Ca<sub>3</sub>Ag<sub>4</sub>In<sub>2</sub> (space group C2/m), uniaxial strain ∥ [100]: +2.4%, transverse dimensions constant | DFT-r2SCAN | theoretical band gap E<sub>g</sub> 0.00 eV
B<sub>2</sub>Al<sub>5</sub>P<sub>7</sub> (space group R3m) | DFT-r2SCAN | harmonic mean of the directional hole effective masses 0.381 m_e
BaMgCu<sub>2</sub>P<sub>2</sub> (space group P-3m1), (10-10) in-plane biaxial strain of +3% | r²SCAN+D3(BJ) | density of states N(E) averaged over approximately E<sub>F</sub> ± 0.2 eV 0.109 states/eV per atom
Al<sub>4</sub>SnC<sub>2</sub>Se (space group P-6m2) | DFT-HSE06 | density of states N(E) averaged over approximately E<sub>F</sub> ± 0.2 eV 0.100 states/eV per atom
indium arsenide (space group P6<sub>3</sub>mc), with the lattice vectors of InSb | DFT-PBEsol | lowest zone-center optical phonon frequency (negative if imaginary) 46.31 cm^-1
MoRh<sub>2</sub> (space group I4/mmm) | DFT-PBEsol | lowest zone-center optical phonon frequency (negative if imaginary) 140.5 cm^-1
ordered Ga<sub>0.8</sub>Al<sub>0.2</sub>Sb (space group Cm) | DFT-PBEsol (remark: doubtful: it relaxed to a cell whose proportions differ from the given one's by over 8%) | volume per atom 28.7 A^3/atom
ilmenite-type calcium stannate, shear strain of +1.5% between the [1-100] and [11-20] directions | DFT-r2SCAN | lowest photon energy hν with α ≥ 10 μm⁻¹ 4.711 eV | R at 589 nm 9.979 % | refractive index n (λ = 589 nm) 1.923 | absorption index k at 589 nm 0.000 | refractive index n (λ = 193 nm) 2.081 | absorption index k at 193 nm 0.436
C2H10N2O5 (space group P21212), at 4 GPa | PET-MAD-S 1.6+D3(BJ) (machine-learned potential) | lowest zone-center optical phonon frequency (negative if imaginary) 66.65 cm^-1
YLuIn<sub>2</sub>O<sub>6</sub> (space group P-3m1) | HLE16 | theoretical E<sub>g</sub>^dir 3.401 eV
Nb<sub>3</sub>HfSi<sub>2</sub>Sn<sub>2</sub> (space group P-6m2) | HSEsol | theoretical band gap E<sub>g</sub> 0.00 eV
MgCu2-type PuAl<sub>2</sub> | DFT-r2SCAN (remark: not the ground state; doubtful: the average over energy may be far from the value at the Fermi level itself, and can even change the other way) | density of states N(E) averaged over approximately E<sub>F</sub> ± 0.2 eV 0.872 states/eV per atom
PdPt<sub>3</sub>Ga<sub>8</sub> (space group Pm-3m) | DFT-r2SCAN | volume per atom 17.4 A^3/atom
Ba<sub>2</sub>HfTaO<sub>6</sub> (space group P4/mmm), (110) in-plane biaxial strain of -2% | DFT-PBEsol | volume per atom 13.5 A^3/atom
zinc oxide, shear strain of +0.75% between the [11-20] and [1-100] directions | TPSSh | theoretical E<sub>g</sub>^dir 1.711 eV; vs experiment: unstrained ZnO (P63mc): band gap 3.37 eV (300 K)
Pd<sub>5</sub>Li (space group Cmmm) | SOGGA | density of states N(E) averaged over approximately E<sub>F</sub> ± 0.2 eV 1.180 states/eV per atom
In<sub>4</sub>GaAlAs<sub>6</sub> (space group Cm) | r²SCAN+D3(BJ) | theoretical E<sub>g</sub>^dir 0.455 eV
Sc2GaAlN4 (space group I-4) | evGW0@r²SCAN | theoretical band gap E<sub>g</sub> 4.15 eV
CrFe<sub>3</sub>Te<sub>4</sub> (space group P-43m) | MGGAC | density of states N(E) averaged over approximately E<sub>F</sub> ± 0.2 eV 0.438 states/eV per atom | spin polarization near the Fermi level 96.04 % | maximum local spin moment 2.557 μ_B
AgH<sub>4</sub>WNSe<sub>4</sub> (space group I-4), with the lattice vectors of AgH<sub>4</sub>WNS<sub>4</sub> | TASK | lowest photon energy hν with α ≥ 10 μm⁻¹ 1.974 eV | R at 589 nm 35.15 % | refractive index n (λ = 589 nm) 3.596 | absorption index k at 589 nm 1.030 | refractive index n (λ = 193 nm) 1.617 | absorption index k at 193 nm 1.256
IrNi<sub>4</sub> (space group I4/mmm) | DFT-PBEsol | volume per atom 11.2 A^3/atom
W2Co8NiGa (space group P3m1) | MACE-MPA-0 (machine-learned potential) | lowest zone-center optical phonon frequency (negative if imaginary) 28.62 cm^-1
UCd<sub>2</sub>P<sub>2</sub>O<sub>10</sub> (space group C2/m) | DFT-PBEsol | lowest zone-center optical phonon frequency (negative if imaginary) 56.84 cm^-1
Sr2ZrIrO6 (strontium zirconium iridium oxide) (space group C2/m) | DFT-PBEsol (remark: without LO-TO splitting) | highest optical phonon frequency at Γ 810 cm^-1